First-principles data

An ordered monolayer of the phosphonic acid C6H7O3P (R-PO(OH)2 → RPO3H* + ½ H2, R = phenyl) on clean NiAl(110) surface (3.46 molecules per nm², 2 per cell) was studied in r2SCAN+rVV10 on rev-vdW-DF2 geometries (remark: this kind of calculation missed its lab check; such changes were mostly too negative), where its change in work function after coating (Δφ) equals -2.00 eV.

Within PBEsol on r2SCAN geometries, vacancy-mediated Ga diffusion in hexagonal niobium(III) nitride (NbN) in P6̄m2 (on N's site, paired with a vacancy of N) (remark: not checked against measurements) is found to have a binding energy of the solute–vacancy pair (positive values mean binding) of 0.49 eV.